Computed values

Compound & Case & Functional & r$_{min}$(Zn–Sb), charge state q = +2 [angstrom] & r$_{min}$(Zn–Al), charge state q = +1 [angstrom] & r$_{min}$(Zn–Al), charge state q = 0 [angstrom] \\
\hline
zinc-blende AlSb & zinc interstitial (Zn$_{\mathrm{i}}$) & DD-RSH-CAM & 2.65 & 2.74 & 2.70 \\